When a Zn atom (bonded to 4 O; 3.64 Å from the defect) at an O vacancy holding one H (charge +1; as H on metal; the missing O was bonded to 4 Zn; nearest metals Zn at 1.9 Å, Zn at 2.0 Å, Zn at 2.1 Å, Zn at 3.1 Å and Zn at 3.1 Å) in a-InZnO (In:Zn = 1:5) is calculated with r2SCAN meta-GGA (remark: such values missed their lab check; a learned potential made the glass), the ⁶⁷Zn quadrupolar coupling constant C_Q is 29.1 MHz and the quadrupolar asymmetry parameter η_Q is 0.03.
When a Zn atom (bonded to 4 O; 3.03 Å from the defect) at interstitial H (charge -1; as a hydroxyl; nearest metals Zn at 2.4 Å, Zn at 2.5 Å, Zn at 2.6 Å, Zn at 2.6 Å and Zn at 2.8 Å) in a-GaZnO (Ga:Zn = 1:5) is calculated with HSE06 on r2SCAN geometries (remark: such values missed their lab check; a learned potential made the glass; it may ionize in a larger cell; metals trap two of the electrons, and in HSE06 such forms are almost never as stable as charge +1; includes a lasting rearrangement of the glass; the sign means little, as η is near 1), the ⁶⁷Zn quadrupolar coupling constant C_Q is 19.4 MHz.
When a Zn atom (bonded to 3 O and 1 H; to 4 O without the defect; 1.71 Å from the defect) at an O vacancy holding one H (charge +1; as H on metal; the missing O was bonded to 1 In and 3 Zn; nearest metals Zn at 1.7 Å, Zn at 2.0 Å, Zn at 2.3 Å, In at 2.8 Å and In at 3.1 Å) in a-InZnO (In:Zn = 1:2) is calculated with r2SCAN meta-GGA (remark: such values missed their lab check; a learned potential made the glass; includes a lasting rearrangement of the glass), the ⁶⁷Zn quadrupolar coupling constant C_Q is 14.3 MHz and the quadrupolar asymmetry parameter η_Q is 0.75.
When a Zn atom (bonded to 4 O; 3.52 Å from the defect) at an O vacancy holding one H (charge +1; as H on metal; the missing O was bonded to 2 Ga and 1 Zn; nearest metals Ga at 1.8 Å, Ga at 1.9 Å, Zn at 2.6 Å, Zn at 2.9 Å and Ga at 3.3 Å) in a-GaZnO (Ga:Zn = 1:1) is calculated with r2SCAN meta-GGA (remark: such values missed their lab check; a learned potential made the glass), the ⁶⁷Zn quadrupolar coupling constant C_Q is -17.2 MHz and the quadrupolar asymmetry parameter η_Q is 0.61.
We ran LAK on r2SCAN geometries on a Zn atom (bonded to 3 O; 3.12 Å from the defect) at interstitial H (charge +1; as a hydroxyl; nearest metals Ga at 2.5 Å, Zn at 2.6 Å, In at 3.0 Å, Zn at 3.0 Å and Zn at 3.1 Å) in a-InGaZnO (In:Ga:Zn = 1:3:6) (remark: such values missed their lab check; a learned potential made the glass) and found that its ⁶⁷Zn quadrupolar coupling constant C_Q is 61.3 MHz.
We ran HSE06 on r2SCAN geometries on a Zn atom (bonded to 5 O; to 4 O without the defect; 2.64 Å from the defect) at interstitial H (charge +1; as a hydroxyl; nearest metals Zn at 2.4 Å, Ga at 2.4 Å, Ga at 2.5 Å, Zn at 2.6 Å and Ga at 2.7 Å) in a-GaZnO (Ga:Zn = 2:1) (remark: such values missed their lab check; a learned potential made the glass) and found that its ⁶⁷Zn quadrupolar coupling constant C_Q is -29.4 MHz.
When a Zn atom (neighbours O at 1.96, 1.99, 2.04 and 2.43 Å; H at 1.60 Å; nearest metal Ga at 2.91 Å; 1.6 Å from the defect) at an O vacancy holding one H (charge -1; as H on metal; the missing O was bonded to 2 In and 2 Zn; nearest metals Zn at 1.7 Å, Zn at 1.9 Å, In at 2.4 Å, Zn at 2.5 Å and Ga at 3.2 Å) in amorphous In-Ga-Zn oxide (In:Ga:Zn = 3:1:1) is calculated with HSE06 on r2SCAN geometries (remark: such values missed their lab check; a learned potential made the glass; it may ionize in a larger cell; metals trap two of the electrons, and in HSE06 such forms are almost never as stable as charge +1; includes a lasting rearrangement of the glass), the ⁶⁷Zn quadrupolar coupling constant C_Q is 18.9 MHz and the quadrupolar asymmetry parameter η_Q is 0.34.
We ran HSE06 on r2SCAN geometries on a Zn atom (with a share of the trapped electrons; neighbours O at 2.08, 2.11 and 2.17 Å; nearest metal Zn at 2.60 Å; 1.56 Å from the defect) at an O vacancy (charge 0; the missing O was bonded to 4 Zn; nearest metals Zn at 1.6 Å, Zn at 1.6 Å, Zn at 1.7 Å, Zn at 2.1 Å and Ga at 3.5 Å) in amorphous In-Ga-Zn oxide (In:Ga:Zn = 5:1:6) (remark: such values missed their lab check; a learned potential made the glass) and found that its ⁶⁷Zn quadrupolar coupling constant C_Q is 14.7 MHz and its quadrupolar asymmetry parameter η_Q is 0.53.
When a Zn atom (bonded to 4 O; 3.38 Å from the defect) at interstitial H (charge -1; as a hydroxyl; nearest metals Zn at 2.2 Å, Zn at 2.4 Å, Zn at 2.5 Å, Zn at 2.6 Å and Zn at 2.7 Å) in amorphous Ga-Zn oxide (Ga:Zn = 1:2) is calculated with r2SCAN meta-GGA (remark: such values missed their lab check; a learned potential made the glass; metals trap two of the electrons, and in HSE06 such forms are almost never as stable as charge +1; includes a lasting rearrangement of the glass), the ⁶⁷Zn quadrupolar coupling constant C_Q is 28.3 MHz and the quadrupolar asymmetry parameter η_Q is 0.58.
We ran LAK on r2SCAN geometries on a Zn atom (bonded to 4 O; 3.55 Å from the defect) at an O vacancy with one H 3.6 Å away (charge -1; as H on metal; the missing O was bonded to 1 In, 2 Ga and 1 Zn; the metals nearest to the vacant site are Ga at 1.3 Å, In at 1.7 Å, Zn at 2.7 Å, Ga at 3.1 Å and Zn at 3.3 Å) in a-InGaZnO (In:Ga:Zn = 2:1:3) (remark: such values missed their lab check; a learned potential made the glass; metals trap two of the electrons, and in HSE06 such forms are almost never as stable as charge +1; the sign means little, as η is near 1) and found that its ⁶⁷Zn quadrupolar coupling constant C_Q is 12.6 MHz.
When a Zn atom (bonded to 4 O; 3.89 Å from the defect) at an O vacancy (charge 0; the missing O was bonded to 1 In, 1 Ga and 1 Zn; nearest metals Ga at 1.6 Å, Zn at 1.8 Å, In at 2.5 Å, Zn at 3.2 Å and Ga at 3.3 Å) in a-InGaZnO (In:Ga:Zn = 1:2:1) is calculated with r2SCAN meta-GGA (remark: such values missed their lab check; a learned potential made the glass), the ⁶⁷Zn quadrupolar coupling constant C_Q is 24.0 MHz and the quadrupolar asymmetry parameter η_Q is 0.22.
We ran LAK on r2SCAN geometries on a Zn atom (bonded to 4 O; 3.82 Å from the defect) at interstitial H (charge +1; as a hydroxyl; nearest metals Zn at 2.4 Å, Zn at 2.5 Å, In at 2.6 Å, In at 2.9 Å and Zn at 2.9 Å) in a-InZnO (In:Zn = 1:3) (remark: such values missed their lab check; a learned potential made the glass; includes a lasting rearrangement of the glass) and found that its ⁶⁷Zn quadrupolar coupling constant C_Q is 20.7 MHz.